DFT results

A Si atom (in Cl5Si2; bonded to 2 Cl and Si, and to F of the surface) of reacted Si2Cl6 (split into Cl5FSi2 (with F from the slab, on Hf) and Cl (on Hf)) on amorphous HfO2 with 6.7 F per nm² (coverage 0.84 per nm²) was studied in HSE06 ΔSCF on r²SCAN+rVV10 geometries (remark: its lab check passed, but had no case like this; one small patch, and a learned potential made the glass; the surface is metastable, as it has a lower form; other products may be lower), where its Si 2p3/2 binding energy (referenced to the vacuum level of the adsorbate-free surface, calibrated to one measured line) equals 109.52 eV. Within LAK on r²SCAN geometries, an O atom (neighbours Ga at 1.90 Å (which has 4 O), Ga at 1.90 Å (4 O), Ga at 2.04 Å (4 O); 2.67 Å from the defect) at an O vacancy with one H 3.1 Å away (charge -1; as H on metal; the missing O was bonded to 2 Ga and 1 Zn; the metals nearest to the vacant site are In at 1.8 Å, Zn at 2.1 Å, Ga at 2.7 Å, In at 3.0 Å and Ga at 3.1 Å) in amorphous In-Ga-Zn oxide (In:Ga:Zn = 1:1:2) (remark: such values missed their lab check; a learned potential made the glass; it may ionize in a larger cell; metals trap two of the electrons, and in HSE06 such forms are almost never as stable as charge +1) is found to have a nuclear quadrupole coupling constant C_Q of ¹⁷O of 5.12 MHz and a η (EFG) of 0.37. A surface O atom (bonded to H and 2 La, and to Al of the adsorbate; donating an H bond to O; 0.1 Å above the adsorbate-free surface's top heavy atom) beside the adsorbed product of the step O-H* + AlMe2(OiPr) → O-AlMe(OiPr)* + CH4 on hexagonal La₂O₃(0001) hydroxylated to 10.0 OH groups/nm² (coverage 0.83 per nm²) was studied in r²SCAN+rVV10 (remark: one of several forms of this termination; the surface is metastable, as it has a lower form; the product may have lower forms), where its internuclear distance of the oxygen-hydrogen bond equals 0.98 Å, its distance from O to its nearest bonded La neighbour equals 2.59 Å, its length of the longest oxygen–lanthanum bond equals 2.75 Å, its length of the O-Al bond to the adsorbed species equals 1.80 Å and its H···O distance of the donated hydrogen bond equals 1.84 Å. Within DD-r²SCAN, copper in an interstitial position (Cuᵢ) in α-Al₂O₃ (space group R3̄c) (net spin 1 μB at charge +2 and 0 μB at charge +1) (remark: such barriers missed their lab check, and real ones can be far lower) is found to have a Marcus activation energy for hole capture by the defect in charge state +1 of 1.08 eV. Si-C scission of Si(OH)₃-C₆H₅ by F⁻ in water, modelling a low-k film before or after plasma exposure (3 further explicit waters, etchant at 1 mol/L, associative path) was studied in PBE0-D3(BJ)/SMD//B3LYP-D4 (remark: this method missed its lab check), where its Gibbs free energy of activation ΔG‡ at 25 °C for the greatest climb from the reactants or any previously reached minimum equals 133.4 kJ mol⁻¹ and its log₁₀(k_TST/s⁻¹) per bond (25 °C, [etchant] = 1 M) equals -10.6. the reaction Hf(N(CH₃)₂)4(g) + SiHCl₃(g) → Hf(N(CH₃)₂)3(SiCl₃)(g) + HN(CH₃)₂(g) was studied in PW6B95-D3(BJ)//ωB97X-D3(BJ) (remark: not checked against measurements), where its ΔH_rxn at 298 K equals 34.6 kJ mol⁻¹. Within r²SCAN+rVV10, an orthorhombic (Pca2_1) Hf₀.₅Zr₀.₅O₂(001) ferroelectric capacitor with W(110) electrodes at zero bias (8 cation planes thick, ordered alloy, bcc W strained to fit the film, abrupt single-domain model, polarization counted from cubic fluorite, with 1/2 O added for each outermost cation at its top interface) (remark: not checked against measurements; such voltages were far off in lab checks, mostly with the wrong sign) is found to have a Vbi at D = 0 (top electron barrier minus bottom) of -0.20 V. Within ωB97M-V/SMD//B3LYP-D4, the Zn-O bond-breaking reaction between HF and Zn(OH)(H₂O)₂-OIn(OH)₂(H₂O) in water (model cluster for oxides of In, Ga, Zn or Sn, including IGZO and ITO) (3 further explicit waters, etchant at 1 mol/L, a path on which the metal first binds the new group) (remark: this method missed its lab check; includes the metal's uptake of water; the metal may hold too few waters; forms with a further bridge, which can be much lower, were left out) is found to have a G(reactant complex) − G(separated reactants) at 25 °C of -41.1 kJ mol⁻¹, a relative Gibbs energy of TS1 (Zn-F formation, 25 °C, separated reactants taken as zero) of -21.2 kJ mol⁻¹, a free energy at 25 °C of the intermediate with the bond unbroken and a new non-aqua ligand on the metal centre, relative to the isolated reactants of -44.8 kJ mol⁻¹, a ΔG of TS2 relative to the separated reactants (Zn–O formation and Zn–O cleavage, 25 °C) of -8.5 kJ mol⁻¹ and a G(product complex) − G(separated reactants) at 25 °C of -28.4 kJ mol⁻¹. BHF adsorbed on Rh(100) was studied in rev-vdW-DF2 (remark: some starts fell apart, so it may be short-lived), where its shortest B–Rh bond length between adsorbate and surface equals 2.16 Å, its d(B–H) in the adsorbate equals 1.23 Å and its d(B–F) in the adsorbate equals 1.35 Å. An H atom (of a hydroxyl; nearest O at 0.974 and 2.02 Å; its O has In at 2.20 Å (which has 6 O), In at 2.22 Å (6 O)) at interstitial H (charge +1; as a hydroxyl; nearest metals Ga at 2.6 Å, In at 2.7 Å, In at 2.7 Å, Zn at 3.2 Å and Ga at 3.2 Å) in a-In–Ga–Zn–O with cation ratio In:Ga:Zn = 2:3:1 was studied in DFT (r2SCAN) (remark: such values missed their lab check, which had only other elements; a learned potential made the glass; includes a lasting rearrangement of the glass), where its ²H quadrupole coupling constant C_Q equals 0.273 MHz and its η (EFG) equals 0.06. Within hybrid DFT (HSE06), a pair made of the silicon self-interstitial and substitutional gold (Siᵢ–Au_Si) in diamond cubic Si (space group Fd3̄m) (net spin 1 μB at charge 0 and 0 μB at charge -1, in a metastable form at charge -1) (remark: it has rearranged away from the named sites; one charge is never the lowest (negative U)) is found to have a (0/-) level relative to the valence band maximum of 1.14 eV and a (0/-) level's depth below the conduction band minimum of 0.00 eV. An added O atom (bonded to 1 O at 1.43 Å and 1 Si at 1.65 Å with an angle of 107°; 1.6 Å into the amorphous SiO2 from the interface) at interstitial O (charge 0; 1.6 Å into the amorphous SiO2 from the interface) in a stack of amorphous InGaZnO₄ capped with amorphous SiO₂ was studied in r²SCAN ΔSCF on HSE06 geometries (remark: atoms' shifts narrowly missed their lab check; one small model of the interface; a final state kept from drawing electrons into an empty level; includes this model's interface dipole), where its O 1s CLS vs. mean BE inside defect-free a-InGaZnO₄ equals 2.78 eV. the reaction of HF with InCl₂(H₂O)–OIn(OH)₂(H₂O) (model compound for In₂O₃) that cleaves the In–O linkage in aqueous solution (3 further explicit waters, etchant at 1 mol/L, a path on which the metal first binds the new group) was studied in ωB97M-V/SMD//B3LYP-D4 (remark: this method missed its lab check; the change with temperature is unreliable; the metal has fewer neighbors than in many solids, so may react far more easily than its film; the metal may hold too few waters; ωB97M-V's barriers on metals are below measured ones; forms with a further bridge, which can be much lower, were left out), where its Gibbs free energy of activation ΔG‡ at 80 °C for the greatest climb from the reactants or any previously reached minimum equals 37.8 kJ mol⁻¹ and its log₁₀(k_TST/s⁻¹) per bond (80 °C, [etchant] = 1 M) equals 7.3. Within r²SCAN+rVV10, a shorted capacitor of tetragonal (P4mm) PbZr0.5Ti0.5O3 (001) between O-ended RuO2(101) electrodes (11 cation planes thick, ending in (Zr,Ti)O2, ordered alloy, rutile RuO2 strained to fit the film, abrupt single-domain model) (remark: not checked against measurements; the electrode is strained by up to 5.5%; an electrode reconstructed; sensitive to spin) is found to have an out-of-plane electric field Ez inside the film (negative if antiparallel to P) of -5.6 MV/cm. the gas-phase insertion TaH3Cp2 + SiHCl → TaH2(SiH2Cl)Cp2 was studied in ωB97X-D3(BJ), where its ΔrS(298 K, 1 bar) equals -184.2 J/(mol K) and its ZPE correction to ΔH_rxn equals 14.3 kJ mol⁻¹. Within RPBE on rescaled r²SCAN geometries, an unsupported (010) film with a thickness of 1.24 nm, made of TiSi₂ (space group Fddd) (with a the shortest axis and c the longest, 18 atomic layers, both faces Si-terminated and cut 0.72 Å above the next Ti layer, with 4.9 N atoms/nm² adsorbed in an ordered layer on the top face, 300 K, current along [100]) (remark: not checked against measurements; partly reconstructed from the ideal cut) is found to have a width-normalized ballistic conductance of 6.87 G₀/nm, a specific ballistic conductance Gb/A of 0.427 ×10¹⁵ S/m², a conductance per unit cross section relative to bulk in the ballistic limit of 0.645, a (σ/τ)/(σ/τ)_bulk at equal constant τ of 0.442 and a ballistic conductance normalized to the clean-film value in the same crystallographic direction of 0.745. Within DD-PBE0 on HSE06 geometries, a vanadium dopant on a silicon site in 4H-SiC (space group P6₃mc) (4H polytype, charge -1, spin 1, on the quasi-cubic site of Si, about C3v symmetry, nucleus: Si with 4 C at 1.85 to 1.91 Å, 3.05 Å from the atom with the most spin, mean of 3 alike) is found to have a ∫(ρ↑ − ρ↓) dV over the atom's Voronoi cell of 0.008 electrons. A C atom (bonded to H and 2 C, and to Pd of the surface) of intact adsorbed acetylacetone (enol) on uncovered (111) face of palladium (coverage 0.95 per nm²) was studied in r²SCAN+rVV10, where its internuclear distance of the carbon-hydrogen bond equals 1.09 Å, its shortest C–C bond length equals 1.43 Å, its maximum bond distance r_max(C–C) equals 1.46 Å, its distance from adsorbate C to the bonded surface Pd atom equals 2.23 Å and its height above the topmost non-hydrogen atom of the adsorbate-free surface equals 2.1 Å. the conversion of HF + Sn(OH)(CH₃)₂(OSn(OH)₂(CH₃)) to SnF(OH)(CH₃)₂ + Sn(OH)₃(CH₃) in water (undissociated molecules at 1 mol/L in pure water, no explicit solvent) was studied in ωB97M-V/C-PCM//B3LYP-D4 (remark: checked against only a few measurements), where its ΔrG(25 °C) equals -45.0 kJ mol⁻¹. Within r²SCAN+rVV10, single Nb atom on freestanding 1T-HfS₂ monolayer with two S vacancies at nearest sites on opposite faces (where it lands) (remark: this method missed its lab check) is found to have a d⊥ from the sheet mid-plane of 1.82 Å. Within HSE06 on r²SCAN geometries, an O atom (bonded to 2 Ga and 1 Zn; 3.43 Å from the defect) at an O vacancy with two H 3.4 and 5.8 Å away (charge +2; as one H on metal and a hydroxyl; the missing O was bonded to 2 Ga and 1 Zn; the metals nearest to the vacant site are Ga at 1.7 Å, Ga at 2.0 Å, Zn at 2.2 Å, Ga at 3.3 Å and Zn at 3.4 Å) in amorphous Ga-Zn-O with Ga:Zn = 2:1 (remark: such values missed their lab check; a learned potential made the glass; includes a lasting rearrangement of the glass) is found to have a nuclear quadrupole coupling constant C_Q of ¹⁷O of 5.77 MHz. The recoil ejection of Cl from the surface of initially bare Cu(110), then modified (added Cl: 5.6 per nm²) (kick along the outward normal to the Cl atom, which has 2 Cl-Cu bonds to the surface and is outermost, 0.72 nm² cell at 0 K) was studied in DFT (r2SCAN) (remark: this method missed its lab check on differences between elements' cohesive energies), where its neutral Cl removal energy at frozen geometry equals 3.67 eV. Within DD-r²SCAN, a niobium dopant on a gallium site (Nb_Ga) in zinc-blende GaAs (net spin 1 μB at charge +1 and 2 μB at charge 0) is found to have a (+/0) level relative to the valence band maximum of 0.25 eV and a (+/0) level's depth below the conduction band minimum of 1.10 eV. Within rev-vdW-DF2, the band of the O-H stretch of OH bonded to Hf and Zr (one mode per cell) at the reacting site after the step Zr-O-H* + Hf(NMe2)4 → Zr-O-Hf(NMe2)3* + HNMe2 (earlier: ZrCl4 binds at O-H and loses Cl as HCl, then H2O replaces the grafted group's Cl with OH, releasing HCl (three times)) on (101)-oriented alpha-cristobalite SiO₂ with 4.9 Q3 Si-OH surface sites per nm² (1.6 nm² cell) (remark: such values missed their lab check in r2SCAN+rVV10; the product may have lower forms) is found to have a harmonic frequency of 3698 cm^-1.